DFT results

## CrV$_3$O$_9$ (1 0 0) surface [C2/c, no. 15], outermost layer half a plane of Cr, subsurface O
r2SCAN+U results
surface energy: 0.89 J/m²

## AgTaS$_3$ (0 0 1) surface [Cmcm, no. 63], outermost layer half a plane of Ag, subsurface S
r²SCAN results
surface energy: 0.26 J/m²

## Cu$_3$O$_2$ (11$\bar{2}$0) surface [R$\bar{3}$m, no. 166], outermost layer half a plane of Cu, subsurface CuO$_2$
r²SCAN results
surface energy: 0.33 J/m²

## Sr$_2$Zn$_4$AlSi$_3$ (1 1 2) surface [P$\bar{4}$m2, no. 115], outermost layer ZnSi, subsurface Sr$_2$Zn$_2$AlSi
r²SCAN results
surface energy: 0.81 J/m²

## Sc$_3$Se$_2$S (0 0 1) surface [Immm, no. 71], outermost layer Se, subsurface Sc
r²SCAN results
surface energy: 0.74 J/m²

## TlCu$_2$S$_2$ (0 0 1) surface [I4/mmm, no. 139], outermost layer half a plane of Tl, subsurface S
r²SCAN results
surface energy: 0.22 J/m²

## Ti$_3$B$_4$ (0 0 1) surface [Immm, no. 71], outermost layer Ti, subsurface B
r²SCAN results
surface energy: 2.32 J/m²

## MnRuO$_4$ (1 0 0) surface [I4$_1$md, no. 109], outermost layer O, subsurface MnRuO$_2$
r²SCAN results
surface energy: 1.11 J/m²